Computed values

r2SCAN+U run on MoGaO4 (space group No. 109) finished: maximum longitudinal piezoelectric strain coefficient = 7.4 pC/N, e_33,max = 2.25 C m⁻², maximum e31,f = 0.84 C m⁻², hydrostatic piezoelectric charge coefficient = 4.7 pC/N, minimum principal piezoelectric strain coefficient for a field along the polar axis = -1.3 pC/N, maximum shear-mode piezoelectric charge coefficient = 6.8 pC/N
r²SCAN run on Zr5YO12 (space group No. 1) finished: maximum longitudinal piezoelectric strain coefficient = 8.6 pC/N, e_33,max = 1.00 C m⁻², maximum e31,f = 1.65 C m⁻², hydrostatic piezoelectric charge coefficient = 1.6 pC/N, maximum shear-mode piezoelectric charge coefficient = 18.1 pC/N
r²SCAN run on FeCaO2 (space group No. 113) finished: maximum longitudinal piezoelectric strain coefficient = 14.1 pC/N, e_33,max = 0.83 C m⁻², maximum e31,f = 1.19 C m⁻², hydrostatic piezoelectric charge coefficient = 0.0 pC/N, maximum shear-mode piezoelectric charge coefficient = 31.6 pC/N
r2SCAN+U run on Ni2CoP2O8 (space group No. 4) finished: maximum longitudinal piezoelectric strain coefficient = 0.5 pC/N, e_33,max = 0.08 C m⁻², maximum e31,f = 0.22 C m⁻², hydrostatic piezoelectric charge coefficient = 0.2 pC/N, minimum principal piezoelectric strain coefficient for a field along the polar axis = -0.76 pC/N, maximum shear-mode piezoelectric charge coefficient = 2.1 pC/N
r²SCAN run on MnCu2SiS4 (space group No. 82) finished: maximum longitudinal piezoelectric strain coefficient = 2.5 pC/N, e_33,max = 0.18 C m⁻², maximum e31,f = 0.22 C m⁻², hydrostatic piezoelectric charge coefficient = 0.0 pC/N, maximum shear-mode piezoelectric charge coefficient = 4.7 pC/N
r2SCAN+U+rVV10 run on Fe7Ti5O18 (space group P1) finished: maximum longitudinal piezoelectric strain coefficient = 2.92 pC/N, e_33,max = 0.48 C m⁻², maximum e31,f = 0.45 C m⁻², hydrostatic piezoelectric charge coefficient = 1.0 pC/N, maximum shear-mode piezoelectric charge coefficient = 6.2 pC/N
r2SCAN+U run on Mo3Ni2O8 (space group No. 186) finished: maximum longitudinal piezoelectric strain coefficient = 7.1 pC/N, e_33,max = 0.54 C m⁻², maximum e31,f = 0.79 C m⁻², hydrostatic piezoelectric charge coefficient = 1.1 pC/N, minimum principal piezoelectric strain coefficient for a field along the polar axis = 0.32 pC/N, maximum shear-mode piezoelectric charge coefficient = 17.9 pC/N
r²SCAN run on SnMnAg2S4 (space group No. 82) finished: maximum longitudinal piezoelectric strain coefficient = 8.8 pC/N, e_33,max = 0.34 C m⁻², maximum e31,f = 0.39 C m⁻², hydrostatic piezoelectric charge coefficient = 0.0 pC/N, maximum shear-mode piezoelectric charge coefficient = 18.2 pC/N
r2SCAN+U run on Fe2Sr2O5 (space group No. 46) finished: maximum longitudinal piezoelectric strain coefficient = 4.6 pC/N, e_33,max = 0.56 C m⁻², maximum e31,f = 0.74 C m⁻², hydrostatic piezoelectric charge coefficient = 0.9 pC/N, minimum principal piezoelectric strain coefficient for a field along the polar axis = -3.5 pC/N, maximum shear-mode piezoelectric charge coefficient = 8.9 pC/N
r2SCAN+U run on SnFeLaSrO6 (space group No. 7) finished: maximum longitudinal piezoelectric strain coefficient = 1.9 pC/N, e_33,max = 0.40 C m⁻², maximum e31,f = 0.32 C m⁻², hydrostatic piezoelectric charge coefficient = 0.8 pC/N, maximum shear-mode piezoelectric charge coefficient = 2.8 pC/N